LAK on r²SCAN geometries run on a-InGaZnO4 (cooling rate 3 K/ps), Zn atom (bonded to 4 O at 1.92 to 1.95 Å), defect-free, quenched sample 5 (remark: such values missed their lab check; a learned potential made the glass) finished: ⁶⁷Zn C_Q = 12.4 MHz